Calculated properties

thermal ALD of Mo on Mo(321) from Mo(CO)6, then CH3OH (doses: 10 Pa for 2 s then 100 Pa for 10 s, with 5 s purges) was studied in a mean-field microkinetic model on RPBE//rev-vdW-DF2 (worse than guessing on published processes) (remark: this model missed its lab check; every site acts as a step edge in the model; the model has no sink for the precursor's carbon, so any that stays limits growth; saturation is unsure, as dense layers rebuild the surface; unlimited, CVD-like growth from an endless supply of gas, with solid Mo2C favoured), where its net Mo growth per cycle at 300 °C equals 39 atoms/nm² and its net Mo growth per cycle at 400 °C equals 660 atoms/nm².